[DFT-PBEsol] AsLaLuO₈Ta (space group Cm, no. 8): cell volume per atom = 12.4 A^3/atom
[r²SCAN+rVV10] MgP2SnS6 (space group C2): electron effective mass = 0.82 m0